Simulation summary

[optB88-vdW] PtCuAl3 [P3m1], V_Pt^0 defect, 30-atom cell, from the pure elements (remark: doubtful: it includes the strain energy of another functional's geometry): formation energy = 2.95 eV
[r²SCAN] In2Al4NP5 [P1], P_Al^0 defect (site 3 of 4), 24-atom cell: total magnetization of the cell = 0.053 μ_B, largest local spin magnetic moment μ_spin = 0.004 μ_B
[PBEsol] Pt2AuAg(0 1 0) surface [C2/m], 8.4 Å film: avg. NN distance rNN = 2.693 angstrom, vertical distance between the film's topmost and bottommost nuclei = 7.134 angstrom, smallest interatomic separation = 2.616 angstrom
[PET-OMat-S+D3(BJ) (machine-learned potential)] ordered Sc0.5Al0.5N(10-10) surface [R-3m], 4.3 Å film: surface energy per unit area = 3.15 J/m^2
[PBE+D3(BJ)] Hf2ZrNb2S10 [Cm]: a-axis length = 30.29 angstrom, length of lattice vector b = 3.491 angstrom, unit-cell edge length c = 5.726 angstrom, theoretical density = 5.236 g/cm3, avg. NN distance rNN = 2.499 angstrom, conventional unit cell angle β = 90.14 °
[PBE] YTaW4 [F-43m]: N(E) within ~0.4 eV of EF = 0.476 states/eV per atom
[r²SCAN] hexagonal-diamond Ge(11-20) surface, 10.0 Å film, hydrogen-capped: electron affinity = 3.24 eV
[r²SCAN] Si4Ge3C [P-43m], Bi substituting for Ge, 1 in 24: N(E) within ~0.4 eV of EF = 0.081 states/eV per atom
[LDA] ordered W0.5Mo0.5Te2 [P-6m2], V_Mo^0 defect, 24-atom cell, from the pure elements (remark: doubtful: it includes the strain energy of another functional's geometry): formation energy = 3.41 eV
[PBEsol] CuIn5Se8 [F-43m], neutral Cu-on-In antisite (4-fold site), 28-atom cell: N(E) within ~0.4 eV of EF = 0.465 states/eV per atom
[r²SCAN] ZrO2, thin (010)-oriented layer, about 10 Å thick, with S for the outermost O: calculated lowest direct band-gap energy E_dir = 2.578 eV
[HSE06] ordered W0.5Mo0.5SSe, Cl_Se defect in a sheet, under +2.25% of biaxial strain in its plane, 12.5% Cl: calculated largest energy gap near the Fermi level = 1.092 eV, calculated gap between the highest occupied and lowest unoccupied levels = 0.488 eV
[PBE] ordered CuAl0.5In0.5W2O8 [C2]: E_form = -1.96 eV/atom
[PBEsol] vacancy-ordered double perovskite Cs2TeCl6(1 1 1) surface, 12.5 Å film (remark: doubtful: it includes the strain energy of another functional's geometry): surface energy per unit area = 0.06 J/m^2
[PBEsol+D3] antiperovskite Ca3SnO (remark: doubtful): shear modulus (VRH average) = 52.86 GPa, modulus of elasticity (Hill average) = 124.2 GPa, elastic constant C11 = 127.2 GPa, elastic constant C12 = 32.04 GPa, elastic constant C44 = 56.70 GPa, Poisson's ratio (Hill) = 0.175
[r²SCAN] BaThTe4 [C2/m]: E_form = -1.49 eV/atom
[PW91] ZrB2, thin (11-20)-oriented layer, about 9 Å thick: N(E) within ~0.2 eV of EF = 0.435 states/eV per atom
[r²SCAN] PtNiSi2(0 1 0) surface [Pmn2_1], 5.4 Å film (remark: doubtful: it includes the strain energy of another functional's geometry): surface energy per unit area = 1.94 J/m^2
[r²SCAN] GeSi3O8 [P2/m], neutral Si vacancy (site 1 of 2), 48-atom cell: mean outward NN displacement Δr around the defect = 0.122 angstrom, maximum change in position of a host atom = 0.184 angstrom
[LDA] GeBi2Sb2Te7 [P3m1], V_Sb^0 defect (site 1 of 2), 36-atom cell (remark: doubtful): total magnetization of the cell = 0.356 μ_B, largest local spin magnetic moment μ_spin = 0.069 μ_B
[r²SCAN] rutile SnO2 [P42/mnm], (001) surface, 8.0 Å film: IP = 6.72 eV; vs observed: SnO2 (P42/mnm): ionisation energy = 7.9 eV
[GFN1-xTB (tight binding)] NbWS4, V_Nb^0 defect in a sheet, 36-atom cell: N(E) within ~0.4 eV of EF = 0.558 states/eV per atom
[MACE-MPA-0+D3(BJ) (machine-learned potential)] 15R-ZnS(11-20) surface, 3.8 Å film: surface energy per unit area = 0.57 J/m^2
[PBE] GeSi2N4 [P21/m], (010) surface, 4.4 Å film (remark: doubtful: it includes the strain energy of another functional's geometry): surface energy per unit area = 2.47 J/m^2